First-principles data

Task: estimate the ωB97X-D3(BJ) result for gaseous ZrCl3(hfac)⁻ (doublet, anion of: trichloro(hexafluoroacetylacetonato)zirconium).
Answer: Hirshfeld charge on Zr 0.65 e, lowest Hirshfeld partial charge on any Cl atom -0.32 e, most positive stockholder (Hirshfeld) charge of any Cl atom -0.27 e, hfac ligand Hirshfeld charge -0.78 e, spin population (Hirshfeld) of the zirconium atom 0.05 and unpaired spin population on each chlorine from Hirshfeld analysis 0.01

Q: What does ωB97X-D3(BJ) give for gaseous Zr(vinyl)(NMe2)3 (name: tris(dimethylamido)(vinyl)zirconium)?
A: The Hirshfeld charge on Zr is 0.64 e, the Hirshfeld charge of the vinyl ligand is -0.26 e and the charge per NMe2 ligand (Hirshfeld) is -0.12 e.

Task: estimate the ωB97X-D3(BJ) result for gaseous ZrCl3(hmds) (name: (bis(trimethylsilyl)amido)trichlorozirconium).
Answer: Hirshfeld charge on Zr 0.63 e, lowest Hirshfeld partial charge on any Cl atom -0.21 e, most positive stockholder (Hirshfeld) charge of any Cl atom -0.17 e and Hirshfeld charge on the bis(trimethylsilyl)amido ligand -0.05 e